Simulation summary

| Crystal | Symmetry | Theory | Highest polar longitudinal frequency [cm-1] |
|---|---|---|---|
| CaZnFe(AsO4)2(O2) | P-1 | r²SCAN+U and HSE06 | 962 |
| lakargiite (CaZrO3) | - | r²SCAN | 726 |
| calcium tantalum nitride Ca3TaN3 | Cmcm, no. 63 | r²SCAN | 799 |
| zinc gallium aluminum fluoride ZnGaAlF6 | P312, no. 149 | r²SCAN | 645 |
| ordered Sr0.8Ca0.2S | I4/mmm, no. 139 | r²SCAN and r²SCAN+rVV10 | 322 |
| Zr2N2S | P6_3/mmc, no. 194 | r²SCAN | 694 |
| X2-Y2SiO5 | C2/c | r²SCAN | 1050 |
| Rb2GeSi3O9 | P63/m | r²SCAN | 1146 |
| Lu2Sn2O7 | Fd-3m | r²SCAN | 708 |
| Ba2(O2)F2 | C2/m, no. 12 | r²SCAN | 379 |
| strontium cobalt iron oxide Sr6Co3FeO12 | C2, no. 5 | r²SCAN+U and PBEsol+U | 638 |
| sodium palladium oxide Na2PdO3 | C2/m, no. 12 | r²SCAN | 599 |